Calculated properties

| crystal | space group | system | functional | average volume per atom [A^3/atom] |
|---|---|---|---|---|
| NbWSe₂S₂ | P6̄m2, No. 187 | 2:2 superlattice | vdW-DF-cx | 19 |
| TaTiB4 | P6/mmm | 1 + 1 superlattice | GGA-PBEsol | 9 |
| In₂AlSb₃ | P3m1, No. 156 | - | PET-OMat-S (machine-learned potential) | 34 |
| SnPb | P4/mmm | 1 + 1 superlattice | PET-OMat-S (machine-learned potential) | 30 |